| compound | space group | theory | magnetisation [T] |
|---|---|---|---|
| cubic RbK₄Pu₃O₁₂ | Im3̄m | r²SCAN | 0.10 |